{"formula": "monoclinic AgCuRb4P2", "sg": "No. 8", "xc": "r²SCAN", "energy relative to the C2/m order with 100% unlike pairs [meV/atom]": 1.771}